First-principles data

Calculations on neutral Vac_{Se} (site 1 of 4) in Cd₃SSe₂ in No. 156 (36-atom supercell) with r2SCAN meta-GGA yield a mean outward shift of the defect site's first shell of neighbours of -0.499 Å and a largest shift of a host atom of 0.775 Å. Calculations on the (010) facet of RbLiO in No. 62 (film 8.7 angstroms in thickness) with r2SCAN meta-GGA yield a surface energy of 0.69 J/m2. Calculations on the (111) facet of Fe₃Sn in No. 221 (film 6.5 angstroms in thickness) with DFT (PBEsol) yield a mean distance to the nearest neighbour of 2.496 Å, a distance between the film's outermost nuclei of 4.968 Å and a shortest distance between two atoms of 2.403 Å. With HISS, we obtain for a neutral Si-on-Ga antisite (4-fold site) in La2Pt4Ga3Si in P-4m2 (30-atom cell) a density of states within about 0.4 eV of the Fermi level of 0.420 states/eV per atom.